compound	symmetry	case	theory	remark	result
cubic RuTi	Pm-3m	Cr in solid solution, rich limits set by the pure elements or spontaneous vacancies, ignoring other compounds	optB86b-vdW on r²SCAN geometries	the same calculation in r2SCAN missed its lab check; this route is in doubt	equilibrium activation energy of diffusion by Ru vacancies, from its most stable site (Ru-rich) 7.31 eV; equilibrium activation energy of diffusion by Ti vacancies, from its most stable site (Ru-rich) 4.47 eV; equilibrium activation energy of diffusion by Ru vacancies, from its most stable site (Ti-rich) 5.28 eV; equilibrium activation energy of diffusion by Ti vacancies, from its most stable site (Ti-rich) 8.55 eV
baddeleyite (zirconium oxide)	-	Cl<sub>O</sub>-N<sub>O</sub> complex, charge +1, spin 1/2, on the O site with 3 Zr at a mean 2.09 Å and the O site with 3 Zr at a mean 2.09 Å, about C1 symmetry, nucleus: Zr with 5 O at 2.04 to 2.24 Å, 1 N at 2.16 Å and 1 Cl at 2.63 Å, 2.16 Å from the atom with the most spin	DD-PBE0 on HSE06 geometries	this charge is never the stable one; the sign means little, as η is near 1	quadrupole coupling eQVzz/h of ⁹¹Zr -37.2 MHz
germanium	-	P<sub>Ge</sub>-V<sub>Ge</sub> complex, at the measured lattice, charge -2, spin 1/2, about Cs symmetry, nucleus: Ge with 3 Ge at 2.48 to 2.53 Å, with the most spin, mean of 2 alike	HSE06	probably depends on the cell's size; sensitive to the k-mesh	net spin on the atom (in its Voronoi cell) 0.165 electrons; net s spin on the atom (in its PAW sphere) 0.050 electrons; net p spin on the atom (in its PAW sphere) 0.060 electrons
beta-Ga2O3	C2/m	vanadium (V, which isn't a vacancy) on Ga's site, on the Ga site with 6 O neighbours at a mean 2.00 Å, net spin 0 μB at charge +2 and 1 μB at charge +1, in a metastable form at charge +2	r²SCAN + one-dimensional multiphonon theory with HSE06 coupling	the host also self-traps holes; other routes probably dominate; the repulsion is overstated; such values missed their lab check badly, and real capture can be far faster	direct multiphonon capture cross-section at 300 K (hole capture at charge +1) 4.3e-22 cm²
In-Ga-Zn oxide (amorphous, 1:4:1 metal atomic ratio)	-	O atom (bonded to 2 Ga and 1 Zn; 3.23 Å from the defect) at an O vacancy (charge +2; the missing O was bonded to 2 Ga and 2 Zn; nearest metals Ga at 2.0 Å, Zn at 2.4 Å, Ga at 2.8 Å, Zn at 2.9 Å and Zn at 3.3 Å)	r2SCAN	such values missed their lab check; a learned potential made the glass	quadrupole coupling C_Q of ¹⁷O 4.03 MHz; field-gradient asymmetry η 0.42
In-Ga-Zn oxide (amorphous, 2:3:1 metal atomic ratio)	-	Zn atom (bonded to 4 O; 2.52 Å from the defect) at interstitial H (charge +1; as a hydroxyl; nearest metals Ga at 2.3 Å, Zn at 2.5 Å, In at 2.6 Å, Ga at 3.0 Å and In at 3.2 Å)	LAK on r²SCAN geometries	such values missed their lab check; a learned potential made the glass	quadrupole coupling C_Q of ⁶⁷Zn 17.1 MHz
As vacancy near the pseudomorphic Al<sub>0.25</sub>Ga<sub>0.75</sub>As/GaAs(001) interface	-	0.7 Å into the GaAs from interface 1, at a site bonded to 4 Ga	HSE06	one site in one model; a metastable level; the defect moves or rebonds away from this site; not converged with the cell's size; this method missed its lab check	transition level above valence band of Al0.25Ga0.75As (-2/-3) 0.87 eV; transition level below conduction band of Al0.25Ga0.75As (-2/-3) 0.71 eV
tetragonal ordered In<sub>0.5</sub>Al<sub>0.5</sub>P	P-4m2	Pb<sub>In</sub> defect	r2SCAN	-	unpaired electrons (charge +1) 0.0; unpaired electrons (charge 0) 1; unpaired electrons (charge -1) 0.0; local moment on the Pb atom (charge 0, in its PAW sphere) 0.11 μB
bare monoclinic-phase HfO<sub>2</sub> (001) substrate	-	Cl atom (bonded to Hf, and to 2 Hf of the surface) of intact adsorbed HfCl4, coverage 0.95 per nm²	r²SCAN+rVV10	the surface is metastable, as it has a lower form; partly dissociated, with a bond stretched by over 18%; a bond of the surface opens	bond length Cl-Hf 2.74 Å; shortest bond length Cl-Hf (to the surface) 2.62 Å; longest bond length Cl-Hf (to the surface) 2.98 Å; height above the adsorbate-free surface's top heavy atom 0.6 Å
zinc-blende ZnS	-	Ti<sub>Zn</sub>-V<sub>Zn</sub> complex, in the lowest form on its migration path	PBEsol	a rival form or path lies close; not checked against measurements	relaxation volume (charge 0) -3.8 Å³
Cl at the coincidence interface of W(001) with TiN(001)	-	one solute atom per 0.80 nm², matched at 8:9 surface cells, rotated by 45°, TiN strained by -0.2% and -0.2%	r2SCAN	not checked against measurements; an idealized interface, with no sites tried inside the TiN; a lower, rearranged form isn't counted	free-surface segregation energy from a substitutional site in bulk W (negative if bound) (solute on the TiN fracture surface) -7.18 eV
bare Rh(111)	-	ordered monolayer of the alcohol C8H18O (R-OH → RO* + ½ H2, R = octyl), 4.6 molecules per nm², 2 per cell	optB88-vdW on rev-vdW-DF2 geometries	not checked against measurements	reaction energy per molecule (from the uncoated surface and the gas, negative if favourable) -1.20 eV
In-Ga-Zn oxide (amorphous, 3:2:1 metal atomic ratio)	-	Zn atom (bonded to 4 O; 3.75 Å from the defect) at an O vacancy (charge 0; the missing O was bonded to 1 In, 1 Ga and 1 Zn; nearest metals Zn at 1.6 Å, Ga at 1.6 Å, In at 2.2 Å, Ga at 3.2 Å and Ga at 3.7 Å)	r2SCAN	not checked against measurements; a learned potential made the glass; with the core hole its sign may differ	initial-state Zn 1s binding-energy shift (relative to its element's mean in the defect-free film) 0.20 eV; initial-state Zn 1s binding-energy shift (relative to the same atom without the defect) -0.02 eV
Si<sub>4</sub>O<sub>5</sub>N<sub>2</sub>-on-silicon system with (001) substrate orientation	-	O atom (bonded to 2 Si at 1.61 to 1.67 Å with an angle of 168°; 4.8 Å from the defect's centre; 0.5 Å into the amorphous Si4O5N2 from the interface) at an O vacancy with added H (charge -1; 2.1 Å into the amorphous Si4O5N2 from the interface) in a stack	HSE06	one small model of the interface	intrinsic-atomic-orbital (IAO) charge of O (ground state) -0.90 e
anatase TiO<sub>2</sub> (I41/amd) with Si/(Si+Ti) = 1.56% (4.6×10²⁰ cm⁻³)	-	periodic array of neutral dopants, at the undoped r2SCAN lattice, no spin-orbit coupling	LAK on r²SCAN geometries	not checked against measurements	number of free carriers per dopant in the host's bands 0.00
clean Ir(100) surface after uptake of 0.9 N atoms/nm²	-	reaction 1/2 N2(g) → N(surface), 1.18 nm² cell	rev-vdW-DF2//r²SCAN+rVV10	r2SCAN+rVV10 missed its lab check	mean reaction energy (from zero up to this coverage) -0.20 eV
the reaction Mo(C6H6)2* → Mo(C6H6)* + C6H6* on Mo/N-terminated β-Mo2N(001)	-	-	harmonic transition-state theory on rev-vdW-DF2	this method missed its lab check on barriers; the path may rise further; a lower path, on which other bonds change too, may exist; only an estimate, as no saddle converged	log10 of the backward rate constant in s⁻¹ (300 °C, per site at unit coverages) -21.4; log10 of the reaction probability per collision from the gas (300 °C) -0.2
amorphous In-Ga-O with In:Ga = 1:5	-	O atom (bonded to 1 In and 2 Ga; 2.80 Å from the defect) at an O vacancy with two H 4.0 and 5.8 Å away (charge +2; as one H on metal and a hydroxyl; the missing O was bonded to 3 Ga; the metals nearest to the vacant site are Ga at 2.1 Å, Ga at 2.2 Å, Ga at 2.6 Å, Ga at 2.8 Å and Ga at 3.0 Å)	r2SCAN	not checked against measurements; a learned potential made the glass; includes a lasting rearrangement of the glass; without the cell's charged background, about 0.2 eV higher per unit of positive charge; with the core hole its sign may differ	initial-state O 1s binding-energy shift (relative to its element's mean in the defect-free film) 0.66 eV; initial-state O 1s binding-energy shift (relative to the same atom without the defect) 0.48 eV
β-Si3N4(0001) with 6.0 NH2 and 6.0 NH per nm²	-	band of the Ru-C stretch of CH bonded to two C and Ru (mixed with the skeletal bend at CH bonded to two C and Ru; one mode per cell) at the reacting site after the step Ru(chd)(CO)3 → Ru(chd)(CO)2* + CO (chd = 1,3-cyclohexadiene), 1.5 nm² cell	PBEsol	not checked against measurements; the product may have lower forms	infrared intensity (per cell, field normal to the surface) 0.2 km/mol
Si(100)-(2×1), with one H on each dimer atom	-	band of the B-H stretch of BH bonded to B and Si (one mode per cell) at the reacting site after the step Si-H* + B2H6 → Si-B2H5* + H2, 1.2 nm² cell	r²SCAN+rVV10	the product may have lower forms	mean length of the stretching bonds 1.192 Å; Cartesian force constant between the bond's two atoms (along the bond) 22.0 eV/Å²
amorphous In-Ga-Zn oxide (In:Ga:Zn = 5:1:6)	-	In atom (bonded to 5 O; to 6 O without the defect; 2.69 Å from the defect) at an O vacancy holding two H (charge +2; as one H on metal and a hydroxyl; the missing O was bonded to 2 In and 1 Ga; nearest metals Ga at 1.8 Å, In at 2.3 Å, In at 2.4 Å, Zn at 3.4 Å and Zn at 3.7 Å)	r2SCAN	such values missed their lab check, which had only other elements; a learned potential made the glass	quadrupole coupling C_Q of ¹¹⁵In 125 MHz; field-gradient asymmetry η 0.17
α-cristobalite SiO<sub>2</sub>(101) surface with 4.9 single silanol groups per nm²	-	band of the O-H stretch of weakly hydrogen-bonded OH bonded to Si (the lower in wavenumber of 2 such; one mode per cell) at the reacting site before the step O-H* + Si(nPr)Cl3 → O-SiCl3* + C3H8, 1.6 nm² cell	r²SCAN+rVV10	not checked against measurements	infrared intensity (per cell, field normal to the surface) 18 km/mol
HfC	Fm-3m	dissolved Ru, rich limits set by the pure elements or spontaneous vacancies, ignoring other compounds	PBEsol on r²SCAN geometries	the same calculation in r2SCAN missed its lab check	equilibrium activation energy of diffusion by C vacancies, from its most stable site (Hf-rich) 4.35 eV; equilibrium activation energy of diffusion by C vacancies, from its most stable site (C-rich) 8.01 eV
wet-etch step in which aqueous F⁻ breaks the Si-Cl bond of Si(SiH<sub>3</sub>)<sub>3</sub>-Cl (a model cluster for silicon previously etched with a halogen)	-	6 further explicit waters, etchant at 1 mol/L, associative path	PBE0-D3(BJ)/SMD//B3LYP-D4	this method missed its lab check; rough, as its top isn't a saddle	Gibbs energy barrier at 25 °C (largest rise from the reactants or any minimum reached first) 28.5 kJ/mol; log10 of the Eyring rate per bond in s⁻¹ (25 °C, 1 mol/L of etchant) 7.8
individual In atom on the (100) surface of Al	-	-	transition-state theory on r²SCAN+rVV10	this method missed its lab check on barriers	rate per path of hopping in the easiest direction (25 °C) 1.3e+07 s⁻¹; rate per path of hopping in the easiest direction (100 °C) 1.4e+08 s⁻¹; rate per path of hopping in the easiest direction (250 °C) 2.1e+09 s⁻¹; rate per path of hopping in the easiest direction (400 °C) 9.5e+09 s⁻¹
non-polar orthorhombic (Pbcn) HfO2 with Ba on 3.12% of the cation sites and Ta on 6.25% of the cation sites	-	stress-free, one quasi-random Hf29Ta2BaO64 cell	PBEsol	not checked against measurements	theoretical band gap (counting any defect levels) 3.97 eV
In-Ga-Zn oxide (amorphous, 2:1:2 metal atomic ratio)	-	O atom (bonded to 2 In and 1 Zn at 1.92 to 2.10 Å), defect-free, quenched sample 5	LAK on r²SCAN geometries	such values missed their lab check; a learned potential made the glass	quadrupole coupling C_Q of ¹⁷O 4.85 MHz
a Si vacancy near the interface of Si3N4 on Si(111)	-	0.7 Å into the Si from interface 1, at a site bonded to 1 N + 3 Si	r2SCAN	one site in one model; a nearby site is lower; a lower state of another sort isn't counted; the same calculation in HSE06 missed its lab check	transition level above valence band of Si (0/-1) 0.58 eV
amorphous Ga-Zn-O with Ga:Zn = 1:5	-	Zn atom (bonded to 4 O; 3.98 Å from the defect) at interstitial H (charge -1; as H on metal; nearest metals Zn at 1.5 Å, Zn at 2.0 Å, Zn at 2.7 Å, Zn at 2.8 Å and Zn at 3.0 Å)	LAK on r²SCAN geometries	such values missed their lab check; a learned potential made the glass; usually not the lowest form at this charge	quadrupole coupling C_Q of ⁶⁷Zn 24.4 MHz
cubic ordered In<sub>0.25</sub>Al<sub>0.75</sub>P	P-43m	C<sub>Al</sub> defect, an ordered alloy, in the growth that favours it most, with chemical potentials relative to the elements of 0 eV for C and -1.49 eV for Al	r²SCAN with HSE06 band edges	not checked against measurements	formation energy with Fermi level at valence band top (charge +1) 2.65 eV; formation energy with Fermi level at valence band top (charge 0) 4.12 eV; formation energy with Fermi level at valence band top (charge -1) 5.95 eV; formation energy with Fermi level at valence band top (charge -2) 8.75 eV; formation energy with Fermi level in mid gap 3.85 eV
hexagonal tantalum disilicide	P6<sub>2</sub>22	substrate-free layer, 0.22 nm thick, parallel to the (0001) plane, 1 atomic layer	r2SCAN	the relaxation wasn't fully converged; magnetic here, unlike the bulk, perhaps spuriously; the density wasn't fully converged	largest atomic magnetic moment 0.80 μB; lowest atomic magnetic moment (negative if opposed to the largest) -0.02 μB; net sum of the atomic magnetic moments (per 3-atom cell) 0.76 μB
Mg and Ge co-doped wurtzite AlN (8.33% and 8.33% of cation sites, respectively)	-	stress-free, one quasi-random Al40Mg4Ge4N48 cell, uniform polarization reversal through the layered hexagonal structure	r²SCAN+rVV10	not checked against measurements	switching barrier 228.0 meV per formula unit; energy of the reversed state relative to the start, with the dopants left in place 2.2 meV per formula unit; spontaneous polarization (half the charge switched along c) 134.1 μC/cm²